DFT results

1. the C40 VSi2(0001) / 4 atomic planes of hcp Ru(0001) / C40 VSi2(0001) junction, listed from the bottom up, matched at 1:3:1 surface cells, strained by up to 2.2%, close-packed rows parallel: PBEsol (remark: the same calculation in r2SCAN missed its lab check; an idealized interface) ideal work of adhesion between the ruthenium layer and the VSi2 above it 5.25 J/m^2
2. hcp Ru(0001) / Y-terminated C15 Al2Y(111) junction, lowest layer listed first, 4 and 1 surface cells matched, strain within 1.3%, close-packed rows parallel: r2SCAN (remark: this method missed its lab check; an idealized interface) W_ad (Al2Y on Ru) 4.03 J/m^2
3. the bcc Mo(110) / C40 NbSi2(0001) junction, listed from the bottom up, matched at 11:4 surface cells, strained by up to 2.4%, each crystal's close-packed rows turned from the last one's by 11°: PBEsol (remark: the same calculation in r2SCAN missed its lab check; an idealized interface) W_ad (NbSi2 on Mo) 4.49 J/m^2
4. the hcp Ru(0001) / L12 Al3Li(111) junction, listed from the bottom up, matched at 4:1 surface cells, strained by up to 2.3%, close-packed rows parallel: r2SCAN (remark: this method missed its lab check; an idealized interface) W_ad (Al3Li on Ru) 4.36 J/m^2
5. the bcc Mo(110) / CsCl-type IrAl(110) junction, listed from the bottom up, matched at 4:2 surface cells, strained by up to 2.6%, close-packed rows parallel: RPBE (remark: the same calculation in r2SCAN missed its lab check; an idealized interface) W_ad (IrAl on Mo) 4.14 J/m^2
6. coherent interface of W(001) with TiN(001), 1:1 coincidence cell, rotation angle 0°, TiN strained by 5.9% and 5.9%: r2SCAN (remark: this method missed its lab check; an idealized interface; the partner is strained, as a thick film wouldn't be; a lower structure may exist) interfacial adhesion energy 5.52 J/m^2
7. Cu/TiN/Cu sandwich with fcc (111) metal and a 7-plane, N-terminated B1 TiN(111) interlayer, layers named in order from the bottom, domain matching 13:9:13 in surface cells, strain within 1%, close-packed rows offset in azimuth by 14° then 14° relative to the preceding layer, one lead twinned relative to the other: r2SCAN (remark: this method missed its lab check; an idealized interface) interface work of adhesion, TiN/top Cu 1.85 J/m^2
8. the rock-salt TaC(001) / fcc Cu(111) junction, listed from the bottom up, matched at 5:9 surface cells, strained by up to 1%, each crystal's close-packed rows turned from the last one's by 16°: r2SCAN (remark: this method missed its lab check; an idealized interface) work of adhesion W_ad of the TaC (lower)/Cu (upper) interface 1.91 J/m^2